Calculated properties

When Au<sub>4</sub>O<sub>3</sub> in I4<sub>1</sub>/amd is calculated with r²SCAN+D3(BJ)-ATM, the mean atomic volume is 16.4 Å³/atom.

When AuSrP in P-6m2 is calculated with HSE (remark: without LO-TO splitting), the maximum zone-center phonon frequency (no LO-TO splitting) is 220 1/cm.

We ran DFT-LDA on HgCd<sub>3</sub>S<sub>2</sub>Se<sub>2</sub> in R3m (+2.25% shear, axes [0001] and [11-20]) and found that its strain energy E<sub>s</sub> is 0.589 meV/atom and its shear stress is 0.322 GPa.

When Bi<sub>2</sub>BeCs<sub>4</sub> in R-3m is calculated with DD-RSH-CAM, the theoretical lowest direct band-gap energy E<sub>dir</sub> is 1.817 eV.

We ran PET-OMAD-S (machine-learned potential) on NiMoTi<sub>2</sub> in P4/mmm and found that its bulk modulus B<sub>0</sub> is 161 GPa.

We ran SevenNet-l3i5 (machine-learned potential) on Sn<sub>2</sub>Ag<sub>2</sub>LaSr in P-3m1 and found that its Hill shear modulus is 18.50 GPa, its VRH-averaged elastic modulus E is 48.88 GPa, its stiffness matrix element C11 is 88.37 GPa, its stiffness matrix element C12 is 39.84 GPa, its stiffness matrix element C13 is 31.87 GPa and its stiffness matrix element C33 is 48.98 GPa.

When Zn<sub>3</sub>Se<sub>2</sub>Te in C222 is calculated with PBE0-1/3+SOC, the theoretical lowest direct band-gap energy E<sub>dir</sub> is 2.215 eV.

When Ca2AsPS6 in R3 (-1% biaxial strain in the (0001) plane) is calculated with HSE06+D3 (remark: without LO-TO splitting), the maximum zone-center phonon frequency (no LO-TO splitting) is 590 1/cm.

We ran r²SCAN on TiSc<sub>4</sub>O<sub>8</sub> in C2/m (+1.5% isotropic strain within the (010) plane) and found that its theoretical E<sub>gap</sub> is 3.19 eV.

We ran PET-MAD-S 1.6 (machine-learned potential) on Au<sub>4</sub>SnSiBi<sub>4</sub> in Pm (remark: without LO-TO splitting) and found that its maximum zone-center phonon frequency (no LO-TO splitting) is 325 1/cm.

We ran HISS+SOC on PbTl<sub>2</sub>HgBr<sub>4</sub> in C2/m and found that its mean atomic volume is 34.6 Å³/atom.

When RaP<sub>2</sub>O<sub>6</sub> in P-31m is calculated with DFT-LDA, the effective mass of electrons is 0.50 m₀.

We ran OFR2 on PdSrH<sub>6</sub> in R-3m (uniaxially strained by -0.75% along [0001]) and found that its strain energy E<sub>s</sub> is 0.134 meV/atom and its uniaxial stress σ (positive in tension) is -0.406 GPa.

We ran rVV10 on Xe in P63/mmc (at 3 GPa) and found that its mean atomic volume is 43.0 Å³/atom.

We ran HSE on Cs<sub>4</sub>H<sub>2</sub>ClBr in P2/m (under 6 GPa) and found that its theoretical lowest direct band-gap energy E<sub>dir</sub> is 3.924 eV.

When B5N3As2 in Imm2 (on the lattice of B5N3P2) is calculated with PBEsol+SOC, the theoretical E<sub>gap</sub> is 0.00 eV.